DFT results

orthorhombic NiB(110) on monoclinic Ca₃WO₆(101̄) was studied in r2SCAN+rVV10, where its minimum atom–atom distance between film and substrate equals 1.41 Å and its interfacial dipole equals 0.604 eV.
Fm-3m Au(100) on Fm-3m Ba2MgWO6(100), fit 2 was studied in r2SCAN+rVV10, where its minimum atom–atom distance between film and substrate equals 2.26 Å and its interfacial dipole equals 2.55 eV.
Within r2SCAN+rVV10, cubic Au(111) on cubic MgIn₂S₄(100) is found to have a minimum atom–atom distance between film and substrate of 2.36 Å and an interfacial dipole of -0.0581 eV.
cubic Nb₃Pt(100) on orthorhombic Bi₂TeO₆(010) was studied in r2SCAN+rVV10, where its minimum atom–atom distance between film and substrate equals 2.05 Å and its interfacial dipole equals -1.66 eV.